First-principles data

1. cubic dipotassium sodium hexafluoroaluminate (Fm-3m): PBE density 2.85 g/cm³, energy above competing phases -33 meV/atom, cohesive energy 4.50 eV/atom; vs experiment: density = 3.002 g/cm³ (elpasolite, calculated from X-ray cell)